Calculated properties

Crystal  Space group  System  Theory  Remark  Result
InGaZnO4  P2/m  interstitial N, with its cations ordered, net spin 0 μB at charge +5 and 1 μB at charge +4  HISS  one charge is never the lowest (negative U); an unsure charge correction; such barriers missed their lab check, and real ones can be far lower  classical capture barrier from the configuration-coordinate curves (electron capture at charge +5) 1.14 eV; Marcus capture barrier (electron capture at charge +5) 0.31 eV; classical capture barrier from the configuration-coordinate curves (hole capture at charge +4) 0.20 eV; Marcus capture barrier (hole capture at charge +4) 0.16 eV
α-quartz SiO2  P3_221  nitrogen interstitial (N_i), μ_tot(q = -2) = 1 μB, μ_tot(q = -3) = 0 μB, q = -2 in a metastable atomic configuration  HISS  one charge is never the lowest (negative U); an unsure charge correction; one vibration describes it poorly; such barriers missed their lab check, and real ones can be far lower  classical capture barrier from the configuration-coordinate curves (electron capture at charge -2) 0.00 eV; Marcus capture barrier (electron capture at charge -2) 0.01 eV; Marcus capture barrier (hole capture at charge -3) 1.72 eV
α-GaN  -  tungsten interstitial (W_i), μ_tot(q = +3) = 1 μB, μ_tot(q = +2) = 2 μB, q = +2 in a metastable atomic configuration  DFT-HSE06  from an extrapolated curve; such barriers missed their lab check, and real ones can be far lower  classical capture barrier from the configuration-coordinate curves (electron capture at charge +3) 0.19 eV; classical capture barrier from the configuration-coordinate curves (hole capture at charge +2) 0.72 eV
beta-Si3N4  -  nitrogen self-interstitial (N_i), μ_tot(q = -2) = 1 μB, μ_tot(q = -3) = 0 μB, q = -2 in a metastable atomic configuration  DD-r2SCAN  one charge is never the lowest (negative U); an unsure charge correction; from an extrapolated curve; such barriers missed their lab check, and real ones can be far lower  classical capture barrier from the configuration-coordinate curves (hole capture at charge -3) 0.88 eV
monoclinic HfO2  P21/c  Rh on Hf's site, net spin 2 μB at charge +1 and 1 μB at charge 0  DFT-HSE06  the spin is unsure; the host also self-traps holes; such barriers missed their lab check, and real ones can be far lower  classical capture barrier from the configuration-coordinate curves (hole capture at charge 0) 0.01 eV; Marcus capture barrier (hole capture at charge 0) 0.00 eV
β-Ga2O3  C2/m  tellurium-for-oxygen substitution (TeO), oxygen site having 3 gallium neighbours, mean distance 1.91 Å, excess of spin-up over spin-down worth 1 μB at charge +1 and 0 μB at charge 0  HISS  one charge is never the lowest (negative U); the host also self-traps holes; from an extrapolated curve; such barriers missed their lab check, and real ones can be far lower  classical capture barrier from the configuration-coordinate curves (hole capture at charge 0) 0.77 eV
4H-SiC  P63mc  interstitial C, net spin 0 μB at charge +2 and 1 μB at charge +1  DFT-r2SCAN  from an extrapolated curve; such barriers missed their lab check, and real ones can be far lower  classical capture barrier from the configuration-coordinate curves (electron capture at charge +2) 1.54 eV
HfSiO4  I41/amd  vacancy of O, net spin 0 μB at charge -2 and 1 μB at charge -3  DFT-HSE06  the spin is unsure; such barriers missed their lab check, and real ones can be far lower  classical capture barrier from the configuration-coordinate curves (electron capture at charge -2) 0.03 eV; Marcus capture barrier (electron capture at charge -2) 0.03 eV